First-principles data

[WC] rhombohedral Ca4N2HCl in R-3m: theoretical lowest direct bandgap = 2.192 eV
[DFT (PBEsol)] Cd2MgHg2ZnS6 in Cm: theoretical lowest direct bandgap = 0.805 eV
[HISS] trigonal gallium tin selenide GaSnSe3 in P-31m, ε_biax = -0.75% in the (0001) plane: theoretical lowest direct bandgap = 1.320 eV
[hybrid DFT (HSE06)] Al2BP3 in I-4m2, +6.75% shear strain between [110] and [001]: theoretical lowest direct bandgap = 1.773 eV
[RS-DDH] Ba6ZrSe5S3 in Fmm2: theoretical lowest direct bandgap = 3.368 eV
[hybrid DFT (HSE06)] Rb4Se3S in P3m1: theoretical lowest direct bandgap = 2.152 eV
[hybrid DFT (HSE06)] rhombohedral BaSrTe2O6 in R-3: theoretical lowest direct bandgap = 5.041 eV, directionally averaged hole effective mass (harmonic mean) = 2.114 m_e, G_Hill = 21.10 GPa, Young's modulus (Voigt–Reuss–Hill average) = 54.97 GPa, second-order elastic constant C11 = 99.28 GPa, second-order elastic constant C12 = 39.65 GPa
[hybrid DFT (HSE06)] Ba2MgTeO6 in Fm-3m: theoretical lowest direct bandgap = 4.072 eV
[PBEsol+SOC] tetragonal barium aluminum sulfide BaAl2S4 in I422: theoretical lowest direct bandgap = 3.774 eV; vs observed: BaAl2S4 (cubic, Pa-3): band gap 4.1 eV
[DFT (PBEsol)] orthorhombic Al3BP3Sb in Amm2: theoretical lowest direct bandgap = 0.800 eV
[TASK] monoclinic sodium zirconium oxide Na2ZrO3 in C2/c, using the Na2TiO3 cell parameters: theoretical lowest direct bandgap = 5.830 eV
[DD-r2SCANH+SOC] hexagonal strontium tin oxide SrSn3O4 in P-62c, using the BaSn3O4 cell parameters: theoretical lowest direct bandgap = 3.269 eV